Calculated properties

Crystal; Space group; System; Functional; Remark; Result
B2 CoAl; -; Mo_Al, 1 in 16; PET-OMat-S (machine-learned potential); -; energy of substitution 1.90 eV
MnFeCoPd3Ni6; Pm; -; DFT-r2SCAN; -; computed bandgap energy 0.00 eV
rhombohedral Ga1 Lu1 O3; R3c, rhombohedral; -; HSE06@PBE; -; computed bandgap energy 5.36 eV
HfZrTiN3; P3m1; F substituting for N (next to 3 Hf and 3 Zr), 1 in 12; DFT-PBEsol; -; N(E) within ~0.4 eV of EF 0.370 states/eV per atom
rhombohedral Bi1 S3 Sb1; R3m, rhombohedral; 2D sheet, 3 layers; DFT (LDA); doubtful; ionization potential (IP) 5.97 eV
Hf1 S1 Te1; -; Bi_Te in a sheet, 14.3% Bi; DFT-PBE; doubtful; electron work function 4.77 eV
tetragonal Ge1 Mo1 Si1; I4mm, tetragonal; -; DFT-r2SCAN; -; E_f -0.26 eV/atom
Sc2GaAlN4; P4/mmm; (110) surface, 6.5 Å film; DFT-PBEsol; -; ionization potential (IP) 3.84 eV
Re1 Rh1; -; (110)-oriented film, about 10 Å thick ({100} on the underlying cubic axes), with Cu for the outermost Rh; DFT-PBE; -; N(E) within ~0.2 eV of EF 1.165 states/eV per atom
rhombohedral Pb4 Se1 Sn1 Te4; R3m, rhombohedral; -; DFT-PBEsol; -; computed Eg (direct) 0.377 eV
rhombohedral Sb2 Se2 Te1; R-3m, rhombohedral; -; PBE+D3(BJ); doubtful: the gap is so narrow that the bands may be crossed or inverted; computed Eg (direct) 0.131 eV
(100)-oriented tetragonal Bi1 O8 Si2 Ta1 surface; I-4m2, tetragonal; 10.3 Å film; TPSS; -; CBM depth below vacuum 4.18 eV
Ta5NbO15; P1; -; DFT-PBEsol; doubtful; hole conductivity effective mass (directional harmonic mean) 2.305 m0
HfTiN; Pmn21; (100) surface, 6.2 Å film; DFT-PBEsol; -; "average nearest-neighbor distance 2.023 Å; z_max − z_min of the slab's atomic positions 4.573 Å; shortest interatomic distance d_min 1.899 Å"
hcp Mg; -; -; DFT (LDA); -; N(E) within ~0.4 eV of EF 0.385 states/eV per atom
(100)-oriented tetragonal GeO2 surface; -; 11.1 Å film; PBE+D3(BJ); -; ionization potential (IP) 8.35 eV
Hg1 Se1; -; (110)-oriented film, about 9 Å thick; DFT-r2SCAN; -; ionization potential (IP) 5.49 eV
MgO; -; (10-10) film, about 14 Å thick, with Cu for the outermost Mg; DFT-PBEsol; -; "average nearest-neighbor distance 1.925 Å; thickness t measured between outermost atomic centres 12.16 Å; minimum distance d_min from a substitution site to any atom in the rest of the slab 1.833 Å"
monoclinic ordered CuGa0.5Al0.5O2; C2/m, monoclinic; v_Cu[0], under +2.4% of biaxial strain in the (10-10) plane, 32-atom cell, from the pure elements; DFT-PBEsol; -; formation enthalpy 1.18 eV
(100)-oriented orthorhombic Ni1 Ru2 Si6 surface; Immm, orthorhombic; 7.7 Å film; DFT-PBEsol; doubtful: it includes the strain energy of another functional's geometry; surface energy 1.51 J/m^2
orthorhombic Ge1 Hf1 O8 Sn2; Pmmm, orthorhombic; -; MACE-MPA-0 (machine-learned potential); -; atomic volume 11.9 Å³ per atom
rhombohedral Al1 Ga1 O3; R3c, rhombohedral; Pb_Al, 1 in 8; DFT-r2SCAN; -; energy of substitution 8.66 eV
Hg6SSe2Te3; P3m1; neutral Hg vacancy (site 6 of 6), 36-atom cell, from the pure elements; MACE-MPA-0 (machine-learned potential); -; formation enthalpy 0.94 eV
(11-20)-oriented rhombohedral Al1 Ni1 surface; R-3m, rhombohedral; 6.8 Å film; PET-OMat-S (machine-learned potential); -; surface energy 1.63 J/m^2